Cu2SO4 (dicopper sulfate) (C2/c, no. 15) was studied in r2SCAN, where its quadrupole coupling size (S) equals 1.34 MHz and its highest NQR line (S) equals 0.680 MHz.
Within r2SCAN+rVV10, Y2SiBr2 (R-3m, no. 166) is found to have a quadrupole coupling size (Br) of 14.8 MHz and a highest NQR line (Br) of 7.39 MHz.
Pt4La2Ge3As (P-4m2, no. 115) was studied in r2SCAN, where its quadrupole coupling size (As) equals 51.3 MHz and its highest NQR line (As) equals 25.6 MHz.
Within r2SCAN, MoErO4Cl (C2/m, no. 12) is found to have a quadrupole coupling size (Cl) of 8.21 MHz and a highest NQR line (Cl) of 4.24 MHz.
Within r2SCAN, Cr2NiSe4 (C2/m, no. 12) is found to have a quadrupole coupling size (Cr) of 3.22 MHz and a highest NQR line (Cr) of 1.61 MHz.
Na2SrCdF6 (P21/c) was studied in r2SCAN, where its quadrupole coupling size (Sr) equals 57.2 MHz, its highest NQR line (Sr) equals 8.88 MHz, its field gradient Vzz (Cd) equals -4.30 ×10²¹ V/m² and its field gradient's asymmetry (Cd) equals 0.60.
C7H7ClN2S (P-1, no. 2) was studied in r2SCAN+rVV10, where its quadrupole coupling size (Cl) equals 68.3 MHz and its highest NQR line (Cl) equals 34.2 MHz.
MoNbTa3S10 (R3m, no. 160) was studied in r2SCAN+rVV10, where its quadrupole coupling size (Mo) equals 4.64 MHz and its highest NQR line (Mo) equals 1.39 MHz.
Within r2SCAN, InIrSr2N (P4/mmm, no. 123) is found to have a quadrupole coupling size (In) of 69.9 MHz, a highest NQR line (In) of 11.6 MHz, a field gradient Vzz (N) of -4.60 ×10²¹ V/m², a field gradient's asymmetry (N) of 0.00, a quadrupole coupling size (N) of 2.28 MHz and a highest NQR line (N) of 1.71 MHz.
Within r2SCAN+U, BaLu2CuO5 (Pnma) is found to have a quadrupole coupling size (Cu) of 69.9 MHz and a highest NQR line (Cu) of 34.9 MHz.
KNaSeO4 (I-4) was studied in r2SCAN, where its quadrupole coupling size (O) equals 10.5 MHz and its highest NQR line (O) equals 3.14 MHz.
Within r2SCAN, Ni4VGe (C2/m, no. 12) is found to have a quadrupole coupling size (Ge) of 27.7 MHz and a highest NQR line (Ge) of 4.62 MHz.
Within r2SCAN+U, KPuMo2O8 (P-3m1) is found to have a quadrupole coupling size (Mo) of 0.0094 MHz and a highest NQR line (Mo) of 0.0028 MHz.
Within r2SCAN+rVV10, InMnBa2S5 (Cmc21, no. 36) is found to have a quadrupole coupling size (In) of 115 MHz and a highest NQR line (In) of 18.2 MHz.
Within r2SCAN, CsCaPdF6 (Imma) is found to have a quadrupole coupling size (Ca) of 5.20 MHz and a highest NQR line (Ca) of 1.09 MHz.
Within r2SCAN, Cs2LiMnC6N6 (Fm-3m, no. 225) is found to have a quadrupole coupling size (Li) of 0.0069 MHz, a highest NQR line (Li) of 0.0034 MHz, a field gradient Vzz (Mn) of 13.5 ×10²¹ V/m², a field gradient's asymmetry (Mn) of 0.00, a quadrupole coupling size (Mn) of 108 MHz and a highest NQR line (Mn) of 32.4 MHz.
Within r2SCAN+rVV10, CuSbTe3 (P21/m, no. 11) is found to have a quadrupole coupling size (Sb) of 153 MHz and a highest NQR line (Sb) of 43.9 MHz.
Within r2SCAN+U+rVV10, CoSrI4 (I41/amd, no. 141) is found to have a quadrupole coupling size (Co) of 19.7 MHz, a highest NQR line (Co) of 4.23 MHz, a field gradient Vzz (I) of 27.4 ×10²¹ V/m², a field gradient's asymmetry (I) of 0.61, a quadrupole coupling size (I) of 455 MHz and a highest NQR line (I) of 129 MHz.
ZrNbGe (P4/nmm) was studied in r2SCAN, where its quadrupole coupling size (Nb) equals 2.03 MHz, its highest NQR line (Nb) equals 0.338 MHz, its field gradient Vzz (Ge) equals -2.46 ×10²¹ V/m², its field gradient's asymmetry (Ge) equals 0.00, its quadrupole coupling size (Ge) equals 11.7 MHz and its highest NQR line (Ge) equals 1.95 MHz.
Within r2SCAN, Ba2CaPt (Pnna) is found to have a quadrupole coupling size (Ca) of 3.52 MHz and a highest NQR line (Ca) of 0.753 MHz.
Within r2SCAN+rVV10, ScSrCsBr6 (P-31c, no. 163) is found to have a quadrupole coupling size (Sr) of 16.1 MHz, a highest NQR line (Sr) of 2.68 MHz, a field gradient Vzz (Sc) of -0.44 ×10²¹ V/m², a field gradient's asymmetry (Sc) of 0.00, a quadrupole coupling size (Sc) of 2.32 MHz and a highest NQR line (Sc) of 0.497 MHz.
Within r2SCAN, CrBa3N3 (P63/m, no. 176) is found to have a quadrupole coupling size (Cr) of 46.6 MHz, a highest NQR line (Cr) of 23.3 MHz, a field gradient Vzz (N) of 3.90 ×10²¹ V/m², a field gradient's asymmetry (N) of 0.42, a quadrupole coupling size (N) of 1.93 MHz and a highest NQR line (N) of 1.65 MHz.
Within r2SCAN, Al2Co2Ge (P-3m1, no. 164) is found to have a quadrupole coupling size (Al) of 8.51 MHz, a highest NQR line (Al) of 2.55 MHz, a field gradient Vzz (Ge) of 14.9 ×10²¹ V/m², a field gradient's asymmetry (Ge) of 0.00, a quadrupole coupling size (Ge) of 70.5 MHz and a highest NQR line (Ge) of 11.8 MHz.
Within r2SCAN, Co3VTi2 (P-3m1, no. 164) is found to have a quadrupole coupling size (V) of 0.545 MHz and a highest NQR line (V) of 0.117 MHz.
Within r2SCAN, Zn2ScSr (P4/mmm, no. 123) is found to have a quadrupole coupling size (Sc) of 16.8 MHz, a highest NQR line (Sc) of 3.61 MHz, a field gradient Vzz (Zn) of -1.54 ×10²¹ V/m², a field gradient's asymmetry (Zn) of 0.00, a quadrupole coupling size (Zn) of 4.53 MHz and a highest NQR line (Zn) of 1.36 MHz.
Cd2KIO6 (R3, no. 146) was studied in r2SCAN, where its quadrupole coupling size (I) equals 7.51 MHz and its highest NQR line (I) equals 2.25 MHz.
Within r2SCAN, CuCoZr (Cmcm, no. 63) is found to have a quadrupole coupling size (Co) of 16.5 MHz, a highest NQR line (Co) of 3.44 MHz, a field gradient Vzz (Cu) of 4.46 ×10²¹ V/m², a field gradient's asymmetry (Cu) of 0.10, a quadrupole coupling size (Cu) of 23.7 MHz and a highest NQR line (Cu) of 11.9 MHz.
Within r2SCAN, V5Ga2Ge (I4/mcm) is found to have a quadrupole coupling size (Ge) of 10.3 MHz and a highest NQR line (Ge) of 1.72 MHz.
ZnRu2YLa (Imm2, no. 44) was studied in r2SCAN, where its quadrupole coupling size (Zn) equals 27.2 MHz and its highest NQR line (Zn) equals 7.74 MHz.
Within r2SCAN, CaO2 (C2/c) is found to have a quadrupole coupling size (O) of 18.3 MHz and a highest NQR line (O) of 5.47 MHz.
Ba2O(OH)2 (C2/m) was studied in r2SCAN, where its quadrupole coupling size (H) equals 0.200 MHz and its highest NQR line (H) equals 0.151 MHz.
Within r2SCAN+rVV10, ZrRb2Br4F2 (C2/m, no. 12) is found to have a quadrupole coupling size (Zr) of 78.8 MHz, a highest NQR line (Zr) of 23.7 MHz, a field gradient Vzz (F) of 1.07 ×10²¹ V/m² and a field gradient's asymmetry (F) of 0.71.